Calculated properties

* Si5Ge3 (P-43m): M06-SX (remark: doubtful: it includes the strain energy of another functional's geometry) mixing energy relative to Ge and Si in the Fd-3m structure 1.838 meV atom⁻¹